Simulation summary

## intermetallic LaRh<sub>2</sub>Zn<sub>4</sub> (P4<sub>2</sub>/mnm, No. 136)
r2SCAN results
maximum ρλ over the transport axes: 18.4 ×10⁻¹⁶ Ω m²